First-principles data

r2SCAN+rVV10 predicts that a shorted capacitor of polar (Pca21) Hf0.5Zr0.5O2 (001) between Ti(0001) electrodes (8 cation planes thick, ordered alloy, hcp Ti strained to fit the film, abrupt single-domain model, polarization counted from cubic fluorite, at the interface that the polarization points toward) (remark: not checked against measurements; the film became distorted at an interface; the film reconstructed here) has an areal density of contacts from the film's Zr to the electrode's Ti of 15.1 per nm², a shortest length of contacts from the film's Zr to the electrode's Ti of 2.91 Å and a mean length of contacts from the film's Zr to the electrode's Ti of 3.40 Å.